Simulation summary

crystal & symmetry & case & functional & remark & m$_{e}$* [m_e] & experimental value \\
\hline
C20H20S2 & P-1 & - & HSE06+D3 & doubtful & 2.56 & - \\
CaGe$_{2}$S$_{3}$ & No. 139 & on the lattice of CaSn2S3 & TASK & - & 0.23 & - \\
Cd$_{2}$Pb$_{3}$S$_{5}$ & No. 139 & +1.5% biaxial strain in the (100) plane, other dimensions held & r2SCAN+rVV10 & - & 0.27 & - \\
C$_{10}$H$_{18}$Br$_{2}$N$_{4}$S$_{2}$Sn & No. 2 & -1.2% uniaxial strain along [010] & vdW-DF2 & doubtful: the cell's symmetry or starting geometry may have kept it from a lower structure & 3.70 & - \\
AuCl$_{4}$Tl & No. 12 & on the lattice of AuTlBr4 & SCAN & doubtful & 1.41 & - \\
Mg$_{3}$S$_{2}$Se & No. 115 & - & HSE06 hybrid DFT & - & 0.24 & - \\
CdI$_{6}$K$_{2}$Sn & No. 146 & - & MGGAC & - & 0.38 & - \\
wurtzite CdSe & - & - & PBEsol+D3(BJ) & - & 0.07 & electron mass = 0.13 m_e (wurtzite, 300 K) \\